Q: What does PBEsol give for the band of the Si-O stretch of OH bonded to Si (mixed with the motion of the slab's own bonds; one mode per cell) at the reacting site before the step O-H* + HfCl4 → O-HfCl3* + HCl on dried amorphous SiO2, with strained, exposed Si and 1.4 free OH per nm² (1.5 nm² cell) (remark: not checked against measurements; one small patch, and a learned potential made the glass; rough, from few k-points)?
A: The IR intensity per cell summed over both in-plane directions is 95 km/mol.